Calculated properties

Q: What does r2SCAN+rVV10 give for ZnZrNb2O8 [P2, No. 3]?
A: The formation energy is -2.95 eV/atom.

Task: estimate the r2SCAN+rVV10 result for SrZnBi2 [I4/mmm].
Answer: formation energy -0.54 eV/atom

Q: What does r²SCAN give for hexagonal ScRuSi?
A: The formation energy is -0.97 eV/atom.

Q: What does r²SCAN give for CaCu3Ga2Sb2O12 [Pn-3, No. 201]?
A: The formation energy is -1.65 eV/atom.

Task: estimate the HSEsol result for Al31Ge16SbTe16 [P2, No. 3].
Answer: formation energy -0.23 eV/atom

Task: estimate the r²SCAN result for Nb13Pt3 [Amm2, No. 38].
Answer: formation energy -0.28 eV/atom

Task: estimate the r2SCANh result for orthorhombic magnesium tin nitride.
Answer: formation energy -0.49 eV/atom

Q: What does r²SCAN give for Y4C5 [Pmc2_1, No. 26]?
A: The formation energy is -0.47 eV/atom.

Task: estimate the r²SCAN result for molybdenum digermanide (MoGe2) [P6_222, No. 180].
Answer: formation energy -0.05 eV/atom

Q: What does r²SCAN give for Li3Cu13 [Amm2, No. 38]?
A: The formation energy is -0.01 eV/atom.

Task: estimate the r2SCAN+rVV10 result for InSn2Bi [Pmmn].
Answer: formation energy 0.05 eV/atom

Q: What does r2SCAN+rVV10 give for ScTi2N2 [P-3m1, No. 164]?
A: The formation energy is -1.69 eV/atom.

Task: estimate the B3LYP result for Cu2Al2Se3S [C2, No. 5].
Answer: formation energy -0.96 eV/atom

Task: estimate the r²SCAN result for Zr6FeBi2 [P-62m, No. 189].
Answer: formation energy -0.34 eV/atom

Q: What does optB86b-vdW give for NaZr3Te6 [P-3m1, No. 164]?
A: The formation energy is -0.92 eV/atom.

Q: What does r2SCAN+rVV10 give for Ca3AgAl3Ge2 [P-62m, No. 189]?
A: The formation energy is -0.55 eV/atom.

Task: estimate the r²SCAN result for Sc3GaN [Pm-3m, No. 221].
Answer: formation energy -1.29 eV/atom

Q: What does r²SCAN give for HoHfGe [P4/nmm, No. 129]?
A: The formation energy is -0.75 eV/atom.

Task: estimate the r²SCAN result for Rb2CuF5 [P4/mmm, No. 123].
Answer: formation energy -2.45 eV/atom

Q: What does r²SCAN give for Mg3Hf2In3 [Pmmm, No. 47]?
A: The formation energy is -0.19 eV/atom.

Task: estimate the r²SCAN result for YCoGe [P4/nmm, No. 129] (no spin).
Answer: formation energy -0.61 eV/atom

Task: estimate the HSE result for LiCd2InS4 [I-42m].
Answer: formation energy -0.92 eV/atom

Q: What does r2SCAN+rVV10 give for HgCd2Te3 [Cc, No. 9]?
A: The formation energy is -0.39 eV/atom.

Task: estimate the r2SCANh result for Lu6ScIn5O18 [Cm].
Answer: formation energy -3.01 eV/atom